Calculated properties

[DFT-PBEsol] AlFeBi2O6 (R-3, #148), neutral bismuth vacancy, 40-atom cell, from the pure elements (remark: not the ground state): formation enthalpy = 3.01 eV
[DFT-r2SCAN] RhNbAs2 (Pnma, #62): E_f = -0.66 eV/atom
[DFT-r2SCAN] Ca2BiS (R-3m), (11-20) surface, 4.0 Å film: electron work function = 3.04 eV
[DFT-PBEsol] V2AlTiC4 (C2/m, #12), (010) facet, 4.4 Å film (remark: doubtful: the cells may differ in a second way, such as a distortion that only some of them made, so their differences needn't come from the stated change): electron work function = 4.62 eV